cubic BN (F-43m) with a 3.12% Sn fraction on the B sublattice (2.7×10²¹ cm⁻³), periodically repeated neutral dopants, lattice constants fixed at the undoped r2SCAN values, no SOC; TASK on r2SCAN geometries (remark: the same calculation in HSE06 missed its lab check); computed E$_{g}$(charged) − E$_{g}$(neutral) for the undoped host with as many extra electrons in jellium -0.060 eV; electron optical mass in the jellium-doped pure host at equal carrier density 0.418 m_e; bare plasma energy of the jellium-doped host at the same electron density 2.96 eV
Y-substituted InGaZnO$_{4}$ (R3m, 11.1% of the Zn sublattice, 1.4×10²¹ cm⁻³), Ga and Zn ordered into separate layers, periodic impurities in the neutral charge state, lattice vectors from r2SCAN before doping, SOC off; r²SCAN (remark: the same calculation in HSE06 missed its lab check); computed E$_{g}$(charged) − E$_{g}$(neutral) for the undoped host with as many extra electrons in jellium -0.002 eV; absorption-edge blueshift for the pristine host with as many added electrons and a uniform compensating background 1.355 eV; electron optical mass in the jellium-doped pure host at equal carrier density 0.465 m_e; bare plasma energy of the jellium-doped host at the same electron density 2.01 eV
heavily doped GaP (F-43m) with 3.12% substitution of Ga by Si ([Si] = 7.7×10²⁰ cm⁻³), periodically repeated neutral dopants, lattice constants fixed at the undoped r2SCAN values, no SOC; TASK on r2SCAN geometries (remark: the same calculation in HSE06 missed its lab check); computed E$_{g}$(charged) − E$_{g}$(neutral) for the undoped host with as many extra electrons in jellium -0.023 eV
Zn$_{2}$SnO$_{4}$ (P$_{4122}$) doped with 1.5×10^21 cm^-3 H on O sites (3.12% substitution), neutral periodic dopants (3 Zn, 1 Sn neighbours), undoped r2SCAN lattice, 1 site symmetry, no spin-orbit; LAK on r2SCAN geometries (remark: the same calculation in HSE06 missed its lab check); computed E$_{g}$(charged) − E$_{g}$(neutral) for the undoped host with as many extra electrons in jellium -0.008 eV; absorption-edge blueshift for the pristine host with as many added electrons and a uniform compensating background 1.353 eV; electron optical mass in the jellium-doped pure host at equal carrier density 0.465 m_e; bare plasma energy of the jellium-doped host at the same electron density 2.14 eV
heavily doped AlSb (F-43m) with 1.56% substitution of Sb by Si ([Si] = 2.7×10²⁰ cm⁻³), neutral dopants in a periodic supercell, lattice constants fixed at the undoped r2SCAN+rVV10 values, without SOC; TASK on r2SCAN geometries (remark: the same calculation in HSE06 missed its lab check); computed carrier-induced bandgap shift at matched hole density (undoped host, uniform neutralising background) 0.010 eV; optical mass m$_{opt}$ with the acceptors replaced by host atoms and jellium at the same hole count 0.395 m_e; unscreened ħω_p (undoped host, same hole concentration in jellium) 0.967 eV
BP (space group F-43m) doped with Ge to 2.7×10²¹ cm⁻³ (6.25% substitution of B), periodically repeated neutral dopants, lattice constants fixed at the undoped r2SCAN values, no SOC; LAK on r2SCAN geometries (remark: the same calculation in HSE06 missed its lab check); computed E$_{g}$(charged) − E$_{g}$(neutral) for the undoped host with as many extra electrons in jellium -0.023 eV; electron optical mass in the jellium-doped pure host at equal carrier density 0.451 m_e; bare plasma energy of the jellium-doped host at the same electron density 2.86 eV
MgZnO$_{2}$(Pmc21):Ce_Zn 12.5%, 2.6×10²¹ cm⁻³, neutral dopants arranged periodically in an ordered alloy, fixed undoped r2SCAN cell, without spin-orbit interaction; LAK on r2SCAN geometries (remark: the same calculation in HSE06 missed its lab check); computed E$_{g}$(charged) − E$_{g}$(neutral) for the undoped host with as many extra electrons in jellium -0.029 eV; absorption-edge blueshift for the pristine host with as many added electrons and a uniform compensating background 1.556 eV; electron optical mass in the jellium-doped pure host at equal carrier density 0.595 m_e; bare plasma energy of the jellium-doped host at the same electron density 2.48 eV
Cl-doped 2H-WSe$_{2}$ (P63/mmc) with 1% of Se sites substituted (3.2×10²⁰ cm⁻³), bulk layered structure, periodically repeated neutral impurities, r2SCAN+rVV10 lattice of the pure host, spin-orbit coupling not included; LAK on r2SCAN+rVV10 geometries (remark: the same calculation in HSE06 missed its lab check); computed E$_{g}$(charged) − E$_{g}$(neutral) for the undoped host with as many extra electrons in jellium 0.000 eV; electron optical mass in the jellium-doped pure host at equal carrier density 0.543 m_e; bare plasma energy of the jellium-doped host at the same electron density 0.905 eV